Computed values

According to rev-vdW-DF2//r2SCAN+rVV10, the reaction P(SiH3)3(g) + Cl* → P(SiH3)2* + SiH3Cl(g) (exchange with a surface group; the two bonds swap partners) at a surface Si atom on Si(001)-2×1 with Cl termination (2.36 nm² cell) (remark: not checked against measurements; includes a rearrangement after desorption) has an energy of desorption of the volatile reaction product of -0.27 eV.